Simulation summary

Hf(HI)(NH)I2(ads) → Hf(NH)I2(ads) + HI(ads) on mixed-terminated (Hf/N) HfN(100) / rev-vdW-DF2 (remark: freeing the products takes more than this barrier; a reactant or product has no intact minimum) / breaking Hf-I bond distance at the TS: 3.36 Å / ν_imag of the transition state (magnitude, slab frozen): 42 1/cm / net atomic Bader charges summed over the adsorbate in the transition state: -1.07 e / E_ZPE(TS) − E_ZPE(IS): -0.01 eV